## Sr2IrCu3Sn4 (space group P-4m2)
DFT (r2SCAN) results
interband contribution to ε2 at 0.5 eV: 51
interband contribution to ε2 at 0.75 eV: 47
interband contribution to ε2 at 1 eV: 34
interband contribution to ε2 at 1.25 eV: 34
interband contribution to ε2 at 1.5 eV: 19
interband contribution to ε2 at 2 eV: 9.6